## Cs3AsBr6 (P21/c, no. 14)
r2SCAN+rVV10 results
shortest As–Br distance: 2.65 Å
shortest Cs–Br distance: 3.42 Å